At the DD-PBE0 on HSE06 geometries level, a Ti<sub>Zr</sub>-O<sub>i</sub> pair in baddeleyite (ZrO<sub>2</sub>) (charge +1, spin 1/2, about C1 symmetry, nucleus: O with 2 Zr at 2.06 to 2.08 Å and 1 Ti at 2.10 Å, 3.2 Å from the atom with the most spin) (remark: the sign means little, as η is near 1) shows a quadrupole coupling eQVzz/h of ¹⁷O of -1.70 MHz.
At the r2SCAN on HSE06 geometries level, a Cl<sub>O</sub>-Ge<sub>Al</sub> pair in α-Al<sub>2</sub>O<sub>3</sub> (charge +1, spin 1/2, about C1 symmetry, nucleus: O with 3 Al at 1.86 to 1.97 Å and 1 Ge at 2.21 Å, 2.21 Å from the atom with the most spin) (remark: this charge is never the stable one; the sign means little, as η is near 1) shows a quadrupole coupling eQVzz/h of ¹⁷O of -1.95 MHz.
According to r2SCAN on HSE06 geometries, Ta<sub>Hf</sub> in HfO<sub>2</sub> (Pca2<sub>1</sub>, #29) (charge 0, spin 1/2, about C1 symmetry, nucleus: O with 3 Hf at 2.03 to 2.14 Å, 3.47 Å from the atom with the most spin) (remark: the electron may be partly the host's own) has a quadrupole coupling eQVzz/h of ¹⁷O of 1.68 MHz and a net spin on the atom (in its Voronoi cell) of 0.011 electrons.
At the r2SCAN on HSE06 geometries level, a Sc<sub>Hf</sub>-Sc<sub>Hf</sub> pair in HfZrO<sub>4</sub> (Pc, #7) (polar orthorhombic phase, Hf and Zr in alternate (001) planes, charge -1, spin 1/2, about C1 symmetry, nucleus: O with 1 Sc at 2.06 Å, 1 Zr at 2.11 Å and 1 Hf at 2.16 Å, 2.63 Å from the atom with the most spin) (remark: this charge is never the stable one) shows a quadrupole coupling eQVzz/h of ¹⁷O of 1.67 MHz and a net spin on the atom (in its Voronoi cell) of 0.095 electrons.